PBEsol on HSE06 geometries gives an aluminum–vacancy defect pair (Al_C–V_C) in cubic diamond (carbon) (charge -2, spin 1/2, about C2h symmetry, nucleus: C with 4 C at 1.52 to 1.56 Å, 1.52 Å from the atom with the most spin, mean of 4 alike) (remark: not a gapped ground state in this method) an isotropic HFCC for ¹³C of -3.33 MHz, a dipolar ¹³C hyperfine coupling constant T (A∥ = a_iso + 2T) of 1.32 MHz and an atomic spin population (Voronoi partitioning) of 0.007 electrons.

PBEsol on HSE06 geometries gives a boron–magnesium defect pair (B_C–Mg_Si) in 4H-silicon carbide (4H polytype, charge 0, spin 1/2, on the hexagonal site of Si and the quasi-cubic site of C, about C1 symmetry, nucleus: C with 3 Si at 1.83 to 1.85 Å and 1 Mg at 2.07 Å, 3.43 Å from the atom with the most spin) (remark: this charge is never the stable one) an isotropic HFCC for ¹³C of 7.35 MHz, a dipolar ¹³C hyperfine coupling constant T (A∥ = a_iso + 2T) of 9.44 MHz and an atomic spin population (Voronoi partitioning) of 0.096 electrons.

r²SCAN on HSE06 geometries predicts that a carbon–vacancy defect pair (C_B–V_B) in c-boron nitride (charge 0, spin 1, about Cs symmetry, nucleus: C with 4 N at 1.40 to 1.53 Å, part of the defect, 4.04 Å from the atom with the most spin) (remark: in a test radical the isotropic part was over 25% off the all-electron value) has an isotropic HFCC for ¹³C of -0.31 MHz and a dipolar ¹³C hyperfine coupling constant T (A∥ = a_iso + 2T) of 0.38 MHz.